a-SiO₂ (1.4 free OH nm⁻²), etch step (*O)3SiF + HF(g) + H2O(g) → (*O)2SiF2 + *OH + H2O(g) (HF breaking the Si-O back bond, with H2O as the proton's relay), Si site with initial bond lengths Si-F 1.58 Å and Si-O 1.62, 1.64, 1.66 Å, breaking the 1.66 Å bond, 1.45 nm² cell by HSE06-D3(BJ)//r2SCAN+rVV10 with a ωB97M-V cluster correction (remark: not checked against measurements; a lower adsorbed state, with the proton already passed, may exist; one patch of a glass that a learned potential made; one site of one small amorphous model; the surface is metastable, as it has a lower form) → co-adsorption energy of both molecules before reaction (negative if bound) -1.01 eV